DFT results

We ran r²SCAN on a neutral Ge-on-Sn antisite (next to 4 Ge) in Sn2Si5C2Ge5 in P1 (28-atom cell) and found that its mean outward shift of the defect site's first shell of neighbours is -0.142 Å and its largest shift of a host atom is 0.170 Å.
When the neutral Sc$_{\mathrm{Mg}}$ defect in magnesium scandium chromium sulfide MgScCrS$_{4}$ in Imma (28-atom simulation cell) is calculated with r²SCAN, the mean outward shift of the defect site's first shell of neighbours is -0.004 Å and the largest shift of a host atom is 0.041 Å.
When the neutral V$_{\mathrm{Ag}}$ defect (13-fold site) in intermetallic Pd$_{2}$Ag$_{7}$ in P$\bar{6}$2m (27-atom simulation cell) is calculated with r²SCAN, the mean outward shift of the defect site's first shell of neighbours is -0.021 Å and the largest shift of a host atom is 0.071 Å.
We ran r²SCAN on the neutral V$_{\mathrm{Ni}}$ defect in titanium cobalt nickel silicide Ti$_{2}$CoNiSi$_{2}$ in Pmc2$_{1}$ (24-atom simulation cell) and found that its mean outward shift of the defect site's first shell of neighbours is -0.104 Å and its largest shift of a host atom is 0.164 Å.
We ran GGA-PBEsol on the neutral V$_{\mathrm{Pd}}$ defect in barium palladium selenide Ba$_{2}$PdSe in R$\bar{3}$m (28-atom simulation cell) and found that its mean outward shift of the defect site's first shell of neighbours is 0.117 Å and its largest shift of a host atom is 0.123 Å.
When the neutral V$_{\mathrm{Zr}}$ defect (site 1 of 2) in intermetallic ZrCuGa in P$\bar{6}$m2 (36-atom simulation cell) is calculated with r²SCAN, the mean outward shift of the defect site's first shell of neighbours is -0.025 Å and the largest shift of a host atom is 0.135 Å.
When the neutral V$_{\mathrm{Si}}$ defect in In$_{2}$Cu$_{2}$SiS$_{6}$ in Cc (44-atom simulation cell) is calculated with r²SCAN, the mean outward shift of the defect site's first shell of neighbours is -0.154 Å and the largest shift of a host atom is 1.501 Å.
We ran r²SCAN on a neutral Pt-on-Nb antisite in Nb3Mo3PtAl in R3 (32-atom cell) and found that its mean outward shift of the defect site's first shell of neighbours is -0.006 Å and its largest shift of a host atom is 0.121 Å.